Formula & Symmetry & Case & Theory & Remark & Result \\
\hline
ordered Rb$_{0.5}$Na$_{0.5}$ZnP & P$\bar{3}$m1 & Al-for-Zn substitution (Al$_{\mathrm{Zn}}$), in the growth that favours it most & r2SCAN with HSE06 band edges & - & ΔH$_{f}$ (E$_{F}$ = E$_{VBM}$ + E$_{g}$/2) 0.63 eV \\
Ti$_{2}$GaN (0001) surface & P6$_{3}$/mmc & Ga termination above Ti & r2SCAN meta-GGA & - & WF 4.20 eV \\
CuGa$_{2}$AsTe$_{2}$ & I$\bar{4}$m2 & As on the Te site (As$_{\mathrm{Te}}$) & r2SCAN+rVV10 with HSE06 band edges & - & ε(1−/0) − E$_{v}$ 0.03 eV; E$_{c}$ − ε(1−/0) 0.91 eV \\
Dy$_{2}$O$_{3}$ & Ia$\bar{3}$ & vacancy on the Dy sublattice (V$_{\mathrm{Dy}}$), site 8a at 0 0 0 & r2SCAN with HSE06 band edges & - & zero-phonon line for electron capture in charge state -2 3.55 eV; Franck–Condon shift for electron capture at charge -2 1.14 eV; average phonon energy for electron capture in charge state -2 45 meV; Huang–Rhys factor S (lower bound, electron capture, q = -2) 25.1; classical ΔE$_{b}$ for nonradiative electron capture at charge -2 1.28 eV; luminescence band maximum for radiative capture of an electron by the defect with charge -2 2.41 eV \\
ZrNb$_{3}$(PO$_{4}$)$_{6}$ (10$\bar{1}$4) surface & R3 & Nb$_{2}$O$_{4}$ termination above O, from the bulk band edges & r2SCAN meta-GGA & - & electron affinity χ 5.14 eV \\
CsCaBiO$_{3}$ & P2$_{1}$/m & - & r2SCAN+rVV10 & - & computed direct gap E$_{g}$^dir 3.06 eV; computed fundamental gap including spin–orbit effects 2.74 eV \\
SrNiF$_{6}$ & R$\bar{3}$m & - & r2SCAN meta-GGA & - & formation enthalpy -2.74 eV per atom \\
zircon-type LuVO$_{4}$ (1 0 1) surface & - & Lu termination above 2 O, from the bulk band edges & HSE06 hybrid DFT & - & ionization potential 7.04 eV \\
Hf0.938Nb0.062O2 & P21/c & random alloy & r2SCAN meta-GGA & - & energy of mixing 5.7 meV per atom; enthalpic interaction parameter 0.291 eV per shared site; net spin magnetic moment per atom 0.02 μB per atom; volumetric mass density 9.86 g cm⁻³; V/V$_{Vegard}$ − 1 0.2 % \\
Sc$_{2}$WO$_{6}$ & P4$_{2}$/mnm & self-localized hole & r2SCAN meta-GGA & - & trapping energy 0.43 eV; energy level above the valence band maximum 1.57 eV; energy cost of the lattice distortion 1.14 eV; hopping activation energy E$_{a}$ 0.31 eV \\
wolframite-type MgMoO$_{4}$ & P2/c & neutral vacancy on the Mg sublattice (V$_{\mathrm{Mg}}$), Mg-rich & r2SCAN meta-GGA & - & change in total magnetization 0.0 μB \\
CoAl6 & Cmcm & (001) surface, ending in half a plane of Al over Al & r2SCAN meta-GGA & - & surface energy 1.17 J/m² \\
PbNpO$_{2}$(TeO$_{3}$)$_{2}$ & C2/m & - & r2SCAN+rVV10 & - & volume per atom 15.9 Å3/atom \\
SiAs4Se8 & F-43m & Se vacancy, site 16e at 0.62 0.62 0.62 & r2SCAN+rVV10 with HSE06 band edges & further charges may be stable & ZPL position for hole capture by a center of charge +1 0.54 eV; Franck-Condon shift d$_{FC}$ for capture of a hole by a center of charge +1 0.66 eV; mean energy of the phonons coupled to hole capture by a centre of charge +1 13 meV; lower limit on the Huang–Rhys factor for hole capture by a center of charge +1 49.5; classical barrier height E$_{b}$ for nonradiative h⁺ capture at q = +1 0.01 eV \\
YAlC & Cmcm & - & r2SCAN+rVV10 & - & layer thickness d (between outermost atomic centres) 4.00 Å; bulk layer spacing d 5.70 Å; d$_{min}$ (interlayer, atom to atom) 2.99 Å \\
CsCdAsSe$_{3}$ & P2$_{1}$/c & Ge-for-As substitution (Ge$_{\mathrm{As}}$) & r2SCAN+rVV10 with HSE06 band edges & - & ε(1−/0) − E$_{v}$ 1.34 eV; E$_{c}$ − ε(1−/0) 1.49 eV \\